DFT results

Within PBE0-D3(BJ)/SMD//B3LYP-D4 with no outer waters, the aqueous equilibrium [Ru(OH)4(H2O)2] + C2H4O2 ⇌ [Ru(C2H3O2)(OH)3(H2O)2] + H2O (ligand, in any protonation state: acetate) (remark: not checked against measurements, and ωB97M-V/SMD's mean absolute error on binding constants is 9.3 log units) is found to have a log K value for the reaction at 25 °C of 5.1.